1. gaseous CF3CHO, name: trifluoroacetaldehyde: ωB97M-V//ωB97X-D3(BJ) (remark: not checked against measurements) vertical detachment energy of the anion 1.12 eV
2. gaseous FeBr, name: iron monobromide: PBE0-D3(BJ)//ωB97X-D3(BJ) (remark: not checked against measurements) vertical detachment energy of the anion 1.63 eV
3. gaseous TaS, name: tantalum monosulfide: r2SCAN-D4//ωB97X-D3(BJ) (remark: not checked against measurements; includes a large, rough spin-orbit shift) vertical detachment energy of the anion 1.24 eV
4. gaseous GeMe2, name: dimethylgermanium: CCSD(T)//ωB97X-D3(BJ) (remark: not checked against measurements) vertical detachment energy of the anion 0.58 eV